Calculated properties

GaRh5S8 [F222], neutral gallium-on-rhodium antisite defect (6-fold site), relative to the pure elements, supercell of 28 atoms; DFT (PBEsol); formation enthalpy -0.47 eV
Pb6STe5 [P-1], neutral S-on-Te antisite (site 3 of 3), 24-atom cell, from the pure elements; PET-MAD-S 1.6 (machine-learned potential); formation enthalpy -0.15 eV
ScVP2O8 [C2/m], neutral O vacancy (site 3 of 3), 36-atom cell, from the pure elements; hybrid DFT (HSE06) (remark: doubtful: it includes the strain energy of another functional's geometry); formation enthalpy 5.41 eV
Br4RaSr [R-3m], neutral strontium vacancy, relative to the pure elements, supercell of 24 atoms; DFT (PBEsol); formation enthalpy 8.59 eV
Sc3InAl2N6 [C2/m], neutral N vacancy (next to 3 Al and 3 Sc), 36-atom cell, from the pure elements; DFT (r2SCAN); formation enthalpy 4.48 eV
Nb5Pd2 [I4/mmm], neutral palladium-on-niobium antisite defect (next to 9 Nb and 5 Pd), 35-atom simulation cell, Nb-rich chemical potentials; DFT (r2SCAN); formation enthalpy 1.01 eV
BaHfAs2 [R-3m], neutral Hf-on-Ba antisite, 28-atom cell, from the pure elements; r2SCAN+SOC (remark: doubtful: it includes the strain energy of another functional's geometry); formation enthalpy 2.42 eV
HfS4Sc2 [Cmmm], neutral hydrogen at an interstitial site, relative to the pure elements, supercell of 28 atoms; r2SCAN+SOC (remark: doubtful: it includes the strain energy of another functional's geometry); formation enthalpy 0.75 eV
As4K7Ta [Pmn2_1], neutral arsenic vacancy (6-fold site), relative to the pure elements, supercell of 24 atoms; DFT (r2SCAN); formation enthalpy 3.67 eV
ordered W0.25Mo0.75Se2 [Imm2], neutral tungsten-on-molybdenum antisite defect (site 2 of 2), relative to the pure elements, supercell of 24 atoms; hybrid DFT (HSE06) (remark: doubtful: it includes the strain energy of another functional's geometry); formation enthalpy 0.37 eV
Y2Pd4CuGa3 [P-4m2], neutral Ga-on-Cu antisite, 40-atom cell, from the pure elements; r2SCAN+SOC (remark: doubtful: it includes the strain energy of another functional's geometry); formation enthalpy -0.74 eV
CoPtNi6 [P-6m2], neutral Ni vacancy (site 2 of 2), 24-atom cell, from the pure elements; hybrid DFT (HSE06) (remark: doubtful: it includes the strain energy of another functional's geometry); formation enthalpy 0.75 eV
Ag2Ca [Imma], neutral calcium vacancy, 24-atom simulation cell, Ag-rich chemical potentials; r2SCAN+D4; formation enthalpy 1.74 eV
S5SeZn6 [Pm], neutral sulfur self-interstitial, relative to the pure elements, supercell of 24 atoms; DFT (r2SCAN); formation enthalpy 2.60 eV
ordered InP0.5As0.5 [Cc], neutral indium vacancy (site 2 of 4), relative to the pure elements, supercell of 32 atoms; DFT (LDA) (remark: doubtful: it includes the strain energy of another functional's geometry); formation enthalpy 4.18 eV
Mg2Au3Ag4 [C2/m], neutral Ag vacancy (next to 4 Ag, 4 Au and 4 Mg), 36-atom cell, from the pure elements; DFT (PBEsol); formation enthalpy 0.95 eV
CuSiTb [P6_3/mmc], neutral copper vacancy, relative to the pure elements, supercell of 24 atoms; DFT (r2SCAN) (remark: doubtful: it includes the strain energy of another functional's geometry); formation enthalpy 1.25 eV
CoSb2Ti6 [P-62m], neutral antimony-on-titanium antisite defect (14-fold site), relative to the pure elements, supercell of 27 atoms; hybrid DFT (HSE06) (remark: doubtful: it includes the strain energy of another functional's geometry); formation enthalpy 0.42 eV
CuK2N6O12Pb [Fmmm], neutral potassium vacancy, relative to the pure elements, supercell of 44 atoms; DFT (r2SCAN); formation enthalpy 3.53 eV
Pt2NiAgCu8 [P2/m], neutral Cu-on-Pt antisite, 24-atom cell, from the pure elements; DFT (PBEsol); formation enthalpy 0.35 eV
AuCu3Sn2Bi2 [P3m1], neutral Au-on-Cu antisite (next to 1 Au, 1 Cu and 6 Sn), 32-atom cell, from the pure elements; hybrid DFT (HSE06) (remark: doubtful: it includes the strain energy of another functional's geometry); formation enthalpy -0.21 eV
ClScSe, neutral selenium vacancy in a sheet, relative to the pure elements, supercell of 36 atoms; r2SCAN+D3(BJ)-ATM (remark: doubtful: it includes the strain energy of another functional's geometry); formation enthalpy 4.31 eV
MgFeSn2O6 [R3], neutral Sn-on-Fe antisite, 40-atom cell, from the pure elements; DFT (PBEsol); formation enthalpy 0.52 eV
Zr4RhGa [I422], neutral O interstitial, 24-atom cell, from the pure elements; r2SCAN+D3(BJ); formation enthalpy -4.73 eV